Simulation summary

Within r2SCAN meta-GGA, InV2Ta in P42/mmc is found to have a theoretical density of 9.58 g/cm3, an energy above the convex hull of competing phases of 183 meV per atom, a cohesive energy of 4.86 eV/atom and a DOS at E_F of 0.45 per eV per atom.